Computed values

the reaction Hf(HCl)(NH2)Cl3* → Hf(NH2)Cl3* + HCl* on Hf/N-terminated HfN(100) | harmonic transition-state theory on optB88-vdW//rev-vdW-DF2 (remark: the same calculation in rev-vdW-DF2 missed its lab check on barriers; the program warned about an electronic state; freeing the products takes more than this barrier; a reactant or product has no intact minimum) | log10 k_fwd (s⁻¹) at 200 °C 10.1 | log10 k_fwd (s⁻¹) at 300 °C 10.5 | log10 k_fwd (s⁻¹) at 400 °C 10.7
the reaction Mo(PhEt)* + O* → Mo(cyclo[C(CHCH3)CHCHCHCHCH])* + OH* on Mo(321), PhEt: ethylbenzene | harmonic transition-state theory on r2SCAN+rVV10//rev-vdW-DF2 (remark: the same calculation in rev-vdW-DF2 missed its lab check on barriers) | log10 of the forward reaction rate per site in s⁻¹ at unit coverages and 200 °C -4.5 | log10 of the forward reaction rate per site in s⁻¹ at unit coverages and 300 °C -1.4 | log10 of the forward reaction rate per site in s⁻¹ at unit coverages and 400 °C 0.8 | log₁₀(k_−1/s⁻¹), reverse step, per site with θ = 1 for each reacting adsorbate, T = 300 °C 0.8
the reaction Co(tmeda)* → Co(CH3N(CH3)CH2CHN(CH3)CH3)* + H* on Al/Co-terminated CoAl(110), tmeda: tetramethylethylenediamine | harmonic transition-state theory on optB88-vdW//rev-vdW-DF2 (remark: the same calculation in rev-vdW-DF2 missed its lab check on barriers; the barrier may be too low, as DFT didn't follow the whole path) | log10 k_fwd (s⁻¹) at 200 °C 3.1 | log10 k_fwd (s⁻¹) at 300 °C 4.9 | log10 k_fwd (s⁻¹) at 400 °C 6.1 | log₁₀(k_−1/s⁻¹), reverse step, per site with θ = 1 for each reacting adsorbate, T = 300 °C 5.3
elementary step SiFI2* → SiI2* + F* on the Ru/Si-terminated (110) surface of RuSi in the CsCl structure type | harmonic transition-state theory on rev-vdW-DF2 (remark: this method missed its lab check on barriers) | log10 k_fwd (s⁻¹) at 200 °C -1.7 | log10 k_fwd (s⁻¹) at 300 °C 0.8 | log10 k_fwd (s⁻¹) at 400 °C 2.5 | log₁₀(k_−1/s⁻¹), reverse step, per site with θ = 1 for each reacting adsorbate, T = 300 °C 9.9
reaction Ru(chd)(CO)3* + O* → Ru(chd)(CO)2* + CO2* on Ru(0001) precovered with 7.5 O per nm², 1.59 nm² cell, chd: 1,3-cyclohexadiene | harmonic transition-state theory on optB88-vdW//rev-vdW-DF2 (remark: the same calculation in rev-vdW-DF2 missed its lab check on clean surfaces' barriers; the barrier may be too low, as DFT didn't follow the whole path; DFT didn't follow the whole path; may be too fast, as any rise to the separated fragments isn't counted) | log10 of the forward reaction rate per site in s⁻¹ at unit coverages and 200 °C -8.0 | log10 of the forward reaction rate per site in s⁻¹ at unit coverages and 300 °C -4.3 | log10 of the forward reaction rate per site in s⁻¹ at unit coverages and 400 °C -1.6
surface reaction CH3NCH_ads → CH3N_ads + CH_ads over W(110) | harmonic transition-state theory on RPBE//rev-vdW-DF2 | log10 k_fwd (s⁻¹) at 200 °C 7.4 | log10 k_fwd (s⁻¹) at 300 °C 8.4 | log10 k_fwd (s⁻¹) at 400 °C 9.1 | log₁₀(k_−1/s⁻¹), reverse step, per site with θ = 1 for each reacting adsorbate, T = 300 °C -3.9
dissociation of adsorbed cyclo[CH(SiI3)CHCHCHCH] into adsorbed Cp and SiI3 on Si-terminated RhSi(011) (MnP structure, axes b < a < c) | harmonic transition-state theory on r2SCAN+rVV10//rev-vdW-DF2 (remark: the same calculation in rev-vdW-DF2 missed its lab check on barriers; a reactant or product has no intact minimum) | log10 k_fwd (s⁻¹) at 200 °C 0.0 | log10 k_fwd (s⁻¹) at 300 °C 2.5 | log10 k_fwd (s⁻¹) at 400 °C 4.3 | log10 of the reaction probability per incident gas molecule at 300 °C 0.0
the reaction cyclo[CH(SiCl)CHCHCHCH]* → (Cp)* + SiCl* on Si-terminated IrSi(011) (axes b < a < c) | harmonic transition-state theory on optB88-vdW//rev-vdW-DF2 (remark: the same calculation in rev-vdW-DF2 missed its lab check on barriers) | log10 k_fwd (s⁻¹) at 200 °C 6.2 | log10 k_fwd (s⁻¹) at 300 °C 7.5 | log10 k_fwd (s⁻¹) at 400 °C 8.4 | log₁₀(k_−1/s⁻¹), reverse step, per site with θ = 1 for each reacting adsorbate, T = 300 °C 8.7
CH2NCH2(ads) → CH2NCH(ads) + H(ads) on the Ir(111) surface | harmonic transition-state theory on RPBE//rev-vdW-DF2 | log10 k_fwd (s⁻¹) at 200 °C 10.2 | log10 k_fwd (s⁻¹) at 300 °C 10.7 | log10 k_fwd (s⁻¹) at 400 °C 11.1 | log₁₀(k_−1/s⁻¹), reverse step, per site with θ = 1 for each reacting adsorbate, T = 300 °C 6.4
isomerization of the cyclic adsorbate cyclo[CCH(O)CH2CH2CCHCHCH]* to ring-opened CCHCHCHCCH2CH2CHO* on Rh(111) | harmonic transition-state theory on rev-vdW-DF2 (remark: this method missed its lab check on barriers) | log10 k_fwd (s⁻¹) at 200 °C 5.7 | log10 k_fwd (s⁻¹) at 300 °C 7.1 | log10 k_fwd (s⁻¹) at 400 °C 8.1 | decadic logarithm of the backward rate coefficient in s⁻¹ at 300 °C 5.9
the reaction Al(C2H5)2(Cp)* → Al(C2H5)(Cp)* + C2H5* on Al/Ir-terminated IrAl(110) | harmonic transition-state theory on r2SCAN+rVV10//rev-vdW-DF2 (remark: the same calculation in rev-vdW-DF2 missed its lab check on barriers) | log10 k_fwd (s⁻¹) at 200 °C 9.3 | log10 k_fwd (s⁻¹) at 300 °C 10.1 | log10 k_fwd (s⁻¹) at 400 °C 10.6 | log₁₀(k_−1/s⁻¹), reverse step, per site with θ = 1 for each reacting adsorbate, T = 300 °C 6.4 | log10 of the reaction probability per incident gas molecule at 300 °C 0.0
the reaction CH2OH* → CHOH* + H* on Mo/N-terminated β-Mo2N(001) | harmonic transition-state theory on RPBE//rev-vdW-DF2 (remark: the program warned about an electronic state) | log10 k_fwd (s⁻¹) at 200 °C 5.0 | log10 k_fwd (s⁻¹) at 300 °C 6.4 | log10 k_fwd (s⁻¹) at 400 °C 7.4 | log₁₀(k_−1/s⁻¹), reverse step, per site with θ = 1 for each reacting adsorbate, T = 300 °C 7.3
SiI2(CH3)2(ads) → SiI(CH3)2(ads) + I(ads) on the Cu(111) surface | harmonic transition-state theory on rev-vdW-DF2 (remark: this method missed its lab check on barriers) | log10 k_fwd (s⁻¹) at 200 °C 8.3 | log10 k_fwd (s⁻¹) at 300 °C 9.1 | log10 k_fwd (s⁻¹) at 400 °C 9.7 | log10 of the reaction probability per incident gas molecule at 300 °C -1.5
elementary step H2* + Cl* → HCl* + H* on Al3Ti(110) with Al termination | harmonic transition-state theory on r2SCAN+rVV10//rev-vdW-DF2 (remark: the same calculation in rev-vdW-DF2 missed its lab check on barriers; DFT didn't follow the whole path) | log10 of the forward reaction rate per site in s⁻¹ at unit coverages and 200 °C -3.4 | log10 of the forward reaction rate per site in s⁻¹ at unit coverages and 300 °C -1.2 | log10 of the forward reaction rate per site in s⁻¹ at unit coverages and 400 °C 0.4 | log₁₀(k_−1/s⁻¹), reverse step, per site with θ = 1 for each reacting adsorbate, T = 300 °C 10.4
dissociation of SiFI3* into SiFI2* and I* on Si-terminated hexagonal MoSi2(10-11) | harmonic transition-state theory on optB88-vdW//rev-vdW-DF2 (remark: the same calculation in rev-vdW-DF2 missed its lab check on barriers) | log10 k_fwd (s⁻¹) at 200 °C 6.1 | log10 k_fwd (s⁻¹) at 300 °C 7.3 | log10 k_fwd (s⁻¹) at 400 °C 8.1 | log10 of the reaction probability per incident gas molecule at 300 °C -3.3
reaction Ni(tmeda)Cl2* → NiCl2* + tmeda* on Al/Ni-terminated NiAl(110), tmeda: tetramethylethylenediamine | harmonic transition-state theory on optB88-vdW//rev-vdW-DF2 (remark: the same calculation in rev-vdW-DF2 missed its lab check on barriers; the path may rise further; only an estimate, as no saddle converged) | log10 k_fwd (s⁻¹) at 200 °C 8.3 | log10 k_fwd (s⁻¹) at 300 °C 9.2 | log10 k_fwd (s⁻¹) at 400 °C 9.8 | log₁₀(k_−1/s⁻¹), reverse step, per site with θ = 1 for each reacting adsorbate, T = 300 °C 2.2 | log10 of the reaction probability per incident gas molecule at 300 °C 0.0
CH2NH(a) → CH2(a) + NH(a), NiSi(111), Ni/Si termination | harmonic transition-state theory on rev-vdW-DF2 (remark: this method missed its lab check on barriers) | log10 k_fwd (s⁻¹) at 200 °C 2.3 | log10 k_fwd (s⁻¹) at 300 °C 4.4 | log10 k_fwd (s⁻¹) at 400 °C 5.8 | log₁₀(k_−1/s⁻¹), reverse step, per site with θ = 1 for each reacting adsorbate, T = 300 °C 0.9 | log10 of the reaction probability per incident gas molecule at 300 °C 0.0
decomposition AlBrCl3* → AlCl3* + Br* over Al-terminated γ-TiAl(110) | harmonic transition-state theory on optB88-vdW//rev-vdW-DF2 (remark: the same calculation in rev-vdW-DF2 missed its lab check on barriers) | log10 k_fwd (s⁻¹) at 200 °C 4.2 | log10 k_fwd (s⁻¹) at 300 °C 5.7 | log10 k_fwd (s⁻¹) at 400 °C 6.7 | log₁₀(k_−1/s⁻¹), reverse step, per site with θ = 1 for each reacting adsorbate, T = 300 °C 2.1